1. Na3BS3 in C2/c: PBEsol computed band gap 2.48 eV
2. ordered Ge0.5Si0.5O2 in Pmn2_1, orthorhombic: PBE0@PBE computed band gap 5.63 eV
3. 6H-zinc monosulfide in P6_3mc, hexagonal, -4.5% uniaxial strain along [0001]: LDA computed band gap 2.08 eV; vs measured: unstrained ZnS (6H, P63mc): band gap 3.84 eV
4. Sn2ZrTiO6 in Amm2, orthorhombic, -0.75% biaxial strain in the (001) plane: LDA computed band gap 1.89 eV